## RbNaPa₂S₅ [I4/mcm, tetragonal]
r²SCAN+rVV10 results
number of electrons in occupied 4p states per Rb atom: 6.0
Rb 4p-band center vs. EF (occupied states): -12.23 eV
number of electrons in occupied 6d states per Pa atom: 2.5
number of electrons in occupied 5f states per Pa atom: 1.7
Pa 5f-band center vs. EF (occupied states): -1.96 eV
number of electrons in occupied 3p states per S atom: 4.6

## Pt₇InAs₂ [I4/mmm, tetragonal]
DFT (r2SCAN) results
number of electrons in occupied 5d states per Pt atom: 9.0
Pt 5d-band center vs. EF (occupied states): -3.47 eV
number of electrons in occupied 5s states per In atom: 1.1
In 5s-band center vs. EF (occupied states): -7.02 eV
number of electrons in occupied 5p states per In atom: 2.1
In 5p-band center vs. EF (occupied states): -4.81 eV

## KSbClF₃ [Pbca, orthorhombic]
DFT (r2SCAN) results
number of electrons in occupied 3p states per K atom: 6.0
VBM-referenced center of mass of the occupied K 3p partial DOS: -11.17 eV
number of electrons in occupied 5s states per Sb atom: 1.7
VBM-referenced center of mass of the occupied Sb 5s partial DOS: -5.56 eV
number of electrons in occupied 5p states per Sb atom: 1.3
VBM-referenced center of mass of the occupied Sb 5p partial DOS: -3.56 eV

## Hf₆MnSb₂ [P-62m, hexagonal]
DFT (r2SCAN) results
number of electrons in occupied 5d states per Hf atom: 3.1
Hf 5d-band center vs. EF (occupied states): -1.99 eV
number of electrons in occupied 3d states per Mn atom: 5.7
Mn 3d-band center vs. EF (occupied states): -2.46 eV
number of electrons in occupied 5s states per Sb atom: 1.4
Sb 5s-band center vs. EF (occupied states): -10.64 eV

## Sr₂Rh₄Bi₃Sb [P-4m2, tetragonal]
DFT (r2SCAN) results
number of electrons in occupied 4d states per Rh atom: 8.6
Rh 4d-band center vs. EF (occupied states): -2.32 eV
number of electrons in occupied 6s states per Bi atom: 1.7
Bi 6s-band center vs. EF (occupied states): -11.57 eV
number of electrons in occupied 6p states per Bi atom: 3.5
Bi 6p-band center vs. EF (occupied states): -3.47 eV

## Pr(NH₂SO₃)₃·2H₂O [P-1, triclinic]
r²SCAN+rVV10 results
number of electrons in occupied 3p states per S atom: 1.3
VBM-referenced center of mass of the occupied S 3p partial DOS: -6.23 eV
number of electrons in occupied 2p states per O atom: 4.9
VBM-referenced center of mass of the occupied O 2p partial DOS: -2.75 eV

## NiTe₂ [Pa-3, cubic]
DFT (r2SCAN) results
number of electrons in occupied 3d states per Ni atom: 8.8
Ni 3d-band center vs. EF (occupied states): -2.55 eV
number of electrons in occupied 5s states per Te atom: 1.9
Te 5s-band center vs. EF (occupied states): -12.03 eV
number of electrons in occupied 5p states per Te atom: 4.2
Te 5p-band center vs. EF (occupied states): -3.88 eV

## MgMn₅O₈ [I-4m2, tetragonal]
r²SCAN+U results
number of electrons in occupied 3d states per Mn atom: 5.0
VBM-referenced center of mass of the occupied Mn 3d partial DOS: -3.52 eV
number of electrons in occupied 2p states per O atom: 5.2
VBM-referenced center of mass of the occupied O 2p partial DOS: -3.79 eV

## C7H8S3 [P212121]
r²SCAN+rVV10 results
number of electrons in occupied 2p states per C atom: 3.2
number of electrons in occupied 1s states per H atom: 0.7
VBM-referenced center of mass of the occupied H 1s partial DOS: -5.80 eV
number of electrons in occupied 3p states per S atom: 4.0
VBM-referenced center of mass of the occupied S 3p partial DOS: -3.09 eV

## RbKIn₂Cl₈ [I-4, tetragonal]
r²SCAN+rVV10 results
number of electrons in occupied 5p states per In atom: 1.3
number of electrons in occupied 3p states per Cl atom: 5.5
VBM-referenced center of mass of the occupied Cl 3p partial DOS: -1.02 eV

## Cs₂ZnPdCl₆ [I4/mmm, tetragonal]
r²SCAN+rVV10 results
number of electrons in occupied 5p states per Cs atom: 6.0
VBM-referenced center of mass of the occupied Cs 5p partial DOS: -6.86 eV
number of electrons in occupied 3d states per Zn atom: 10
VBM-referenced center of mass of the occupied Zn 3d partial DOS: -6.50 eV
number of electrons in occupied 4d states per Pd atom: 8.8
VBM-referenced center of mass of the occupied Pd 4d partial DOS: -1.67 eV

## Sr₃Ga₂Al₄ [C2/m, monoclinic]
DFT (r2SCAN) results
number of electrons in occupied 4s states per Ga atom: 1.2
Ga 4s-band center vs. EF (occupied states): -6.56 eV
number of electrons in occupied 4p states per Ga atom: 2.6
Ga 4p-band center vs. EF (occupied states): -2.38 eV
number of electrons in occupied 3p states per Al atom: 2.5
Al 3p-band center vs. EF (occupied states): -2.17 eV

## Al₂S₂IBr [Cm, monoclinic]
r²SCAN+rVV10 results
number of electrons in occupied 3p states per Al atom: 1.6
number of electrons in occupied 3p states per S atom: 4.7
VBM-referenced center of mass of the occupied S 3p partial DOS: -3.66 eV
number of electrons in occupied 5p states per I atom: 5.2
VBM-referenced center of mass of the occupied I 5p partial DOS: -2.07 eV
number of electrons in occupied 4p states per Br atom: 5.4

## BaSrZnGe [F-43m, cubic]
DFT (r2SCAN) results
number of electrons in occupied 5p states per Ba atom: 6.0
Ba 5p-band center vs. EF (occupied states): -13.83 eV
number of electrons in occupied 3d states per Zn atom: 10
Zn 3d-band center vs. EF (occupied states): -7.60 eV
number of electrons in occupied 4s states per Ge atom: 1.8
Ge 4s-band center vs. EF (occupied states): -7.55 eV

## PaCr₂B₆ [Immm, orthorhombic]
DFT (r2SCAN) results
number of electrons in occupied 6d states per Pa atom: 2.6
Pa 6d-band center vs. EF (occupied states): -4.76 eV
number of electrons in occupied 5f states per Pa atom: 1.8
Pa 5f-band center vs. EF (occupied states): -1.61 eV
number of electrons in occupied 3d states per Cr atom: 5.1
Cr 3d-band center vs. EF (occupied states): -2.97 eV

## Nb₄GeC₂N [P-6m2, hexagonal]
DFT (r2SCAN) results
number of electrons in occupied 4d states per Nb atom: 3.7
Nb 4d-band center vs. EF (occupied states): -3.72 eV
number of electrons in occupied 4s states per Ge atom: 1.4
Ge 4s-band center vs. EF (occupied states): -9.11 eV
number of electrons in occupied 4p states per Ge atom: 2.7
Ge 4p-band center vs. EF (occupied states): -3.49 eV

## C₁₈H₁₄Cl₂PdS₂ [P-1, triclinic]
r²SCAN+rVV10 results
number of electrons in occupied 3p states per Cl atom: 5.5
VBM-referenced center of mass of the occupied Cl 3p partial DOS: -1.52 eV

## Ba₂Bi₂O₅ [P2₁/c, monoclinic]
DFT (r2SCAN) results
number of electrons in occupied 5p states per Ba atom: 5.9
VBM-referenced center of mass of the occupied Ba 5p partial DOS: -11.26 eV
number of electrons in occupied 6s states per Bi atom: 1.6
VBM-referenced center of mass of the occupied Bi 6s partial DOS: -8.44 eV
number of electrons in occupied 6p states per Bi atom: 1.6
VBM-referenced center of mass of the occupied Bi 6p partial DOS: -3.26 eV

## Co2Pt [Immm]
DFT (r2SCAN) results
number of electrons in occupied 3d states per Co atom: 7.7
Co 3d-band center vs. EF (occupied states): -2.83 eV
number of electrons in occupied 5d states per Pt atom: 9.0
Pt 5d-band center vs. EF (occupied states): -4.09 eV

## Cs₂U₂PuTe₆ [C2/m, monoclinic]
r²SCAN+rVV10 results
number of electrons in occupied 5f states per Pu atom: 5.3
VBM-referenced center of mass of the occupied Pu 5f partial DOS: -1.14 eV
number of electrons in occupied 5s states per Te atom: 1.7
VBM-referenced center of mass of the occupied Te 5s partial DOS: -10.76 eV
number of electrons in occupied 5p states per Te atom: 4.5
VBM-referenced center of mass of the occupied Te 5p partial DOS: -2.28 eV

## La₅In₂Bi₂ [Cmce, orthorhombic]
r²SCAN+rVV10 results
number of electrons in occupied 5p states per In atom: 2.3
In 5p-band center vs. EF (occupied states): -1.15 eV
number of electrons in occupied 6s states per Bi atom: 1.6
Bi 6s-band center vs. EF (occupied states): -10.79 eV
number of electrons in occupied 6p states per Bi atom: 3.7
Bi 6p-band center vs. EF (occupied states): -2.36 eV

## K₃Cd₂Cl₇ [I4/mmm, tetragonal]
r²SCAN+rVV10 results
number of electrons in occupied 3p states per K atom: 6.0
VBM-referenced center of mass of the occupied K 3p partial DOS: -11.77 eV
number of electrons in occupied 4d states per Cd atom: 10
VBM-referenced center of mass of the occupied Cd 4d partial DOS: -6.65 eV
number of electrons in occupied 3p states per Cl atom: 5.7
VBM-referenced center of mass of the occupied Cl 3p partial DOS: -1.27 eV

## K₂U₂ZrS₆ [C2/m, monoclinic]
r²SCAN+rVV10 results
number of electrons in occupied 3p states per S atom: 4.7
S 3p-band center vs. EF (occupied states): -3.86 eV

## Rh₃In₂Se₂ [R-3m, rhombohedral]
DFT (r2SCAN) results
number of electrons in occupied 4d states per Rh atom: 8.3
Rh 4d-band center vs. EF (occupied states): -2.41 eV
number of electrons in occupied 5s states per In atom: 1.2
In 5s-band center vs. EF (occupied states): -5.52 eV
number of electrons in occupied 5p states per In atom: 1.7
In 5p-band center vs. EF (occupied states): -3.43 eV